First-principles data

compound; symmetry; method; K_0 [GPa]
In6Se7; P21/m, #11; r²SCAN+rVV10; 42
Nd2AlO3; Immm; PBEsol; 151
V6Si5; Ibam, #72; r2SCAN; 179
CrFeO3; R32, #155; r²SCAN+U; 225
Al8NiGe; P4/mmm, #123; r2SCAN; 95
Hf2CI2; P-3m1, #164; r²SCAN+D4; 48
Mg2Li2NaKSi2S8; Pca21, #29; r²SCAN+rVV10; 30
BaLa2Th(BO3)4; P-1; r2SCAN; 101
ScMn3O6; Ia-3, #206; r2SCAN; 170
Tl2Hg2ZnS4; Pbcn; r²SCAN+rVV10; 29
Al2Zr2GeO12B2; C2, #5; r2SCAN; 218
YOs2Ge2; I4/mmm; PBEsol; 165
Y3O2NS; P63mc; r2SCAN; 118
BeYB; P-6m2, #187; r2SCAN; 113
Au2BaGeS4; I222, #23; r2SCAN; 33
Sc4As3; I-43d, #220; r2SCAN; 91
IrTiMgO6; P42nm, #102; r²SCAN+U; 189
Ba2Be2TiO6; R-3m; r2SCAN; 123
ScCs3Si2O6F2; P-3m1, #164; r2SCAN; 63
AlCuSiO4; R-3, #148; r²SCAN+U; 127
Sn3Ir2La4Ge2; C2/m, #12; r2SCAN; 74
Pb4SrTe5; Immm, #71; r²SCAN+rVV10; 43
G-La2Si2O7; P21/c; r2SCAN; 88
Ac4IrCSeI; Pm; r2SCAN; 41